rhombohedral Ba-In compound Ba$_7$In$_{10}$ (R$\bar{3}$m, rhombohedral)
functional: DFT-r2SCAN
net spin moment: 0.03 μB per atom

monoclinic Ca$_2$GaMoO$_6$ (calcium gallium molybdenum oxide) (P2$_1$/c, monoclinic)
functional: r²SCAN+U
calculated energy gap: 1.24 eV